First-principles data

## interstitial oxygen segregated at the NiSi0.5Ge0.5(10-1)/Si0.5Ge0.5(111) interface, 1.88×10¹⁴ per cm²
r²SCAN results
remark: another sort of site lies lower; an idealized interface; this method failed its lab check
electron barrier height: 0.34 eV
Schottky barrier height for holes: 0.26 eV

## Fm-3m YP(100) on P-4m2 Ga2AsP(001) [zincblende (100)]
r2SCAN+rVV10 results
remark: this method failed a lab check: work of separation
work of separation: 1.28 J/m²

## CoAl/AlGaN2(000-1)
r2SCAN with HSE06 band edges results
remark: this method failed its lab check
n-type barrier height: 1.37 eV
p-type barrier height: 2.82 eV

## hexagonal MoTe2(0001) covered by α-GaGeTe(0001)
r2SCAN+rVV10 results
work of separation: 0.24 J/m²
shortest interatomic distance across the interface: 3.94 Å
interfacial dipole energy: -0.04 eV